Simulation summary

When a free-standing Hf0.5Zr0.5O2 slab (parent phase: tetragonal P42/nmc, orientation: (101), cation layers: 6) (indexed on a 3.6 × 3.6 × 5.2 Å cell, Hf and Zr in alternate planes, with 2 H2O taken up on each face per 45 Å² cell) is calculated with one-shot HSE06 on r2SCAN+rVV10 orbitals and geometries (remark: not checked against measurements; sensitive to the arrangement of H), the change in ionization potential relative to the bare film (from the bulk VBM, averaged over both surfaces) is -0.53 eV.
We ran one-shot HSE06 on r2SCAN+rVV10 orbitals and geometries on a polar o-phase (Pca21) ZrO2 (111) film with 5 layers of metal ions and vacuum on both sides (polar axis c, with 1 × (F⁻ added on the positive face and H⁺ added on the negative face) per 46 Å² cell) (remark: not checked against measurements; sensitive to the arrangement of H) and found that its change in ionization potential relative to the bare film (from the bulk VBM, averaged over both surfaces) is -0.42 eV.
We ran one-shot HSE06 on r2SCAN+rVV10 orbitals and geometries on a polar o-phase (Pca21) HfO2 (111) film with 5 layers of metal ions and vacuum on both sides (polar axis c, 1×2 cell, with 3 × (OH⁻ added on the positive face and H⁺ added on the negative face) per 90 Å² cell) (remark: not checked against measurements; sensitive to the arrangement of H) and found that its change in ionization potential relative to the bare film (from the bulk VBM, averaged over both surfaces) is -1.18 eV.